Computed values

## cyclic adsorbate cyclo[C(C)CHCHCHCHCH] on a Mo(110) slab
rev-vdW-DF2 results
shortest C–Mo bond length between adsorbate and surface: 2.10 Å
d_max(C-C) within the adsorbate: 1.47 Å

## CO on clean β-Mo2N(001), associative (non-dissociative) adsorption at 0.69 nm⁻²
RPBE results
remark: the surface is metastable, as it has a lower form
shortest bond from adsorbate C to surface Mo: 2.19 Å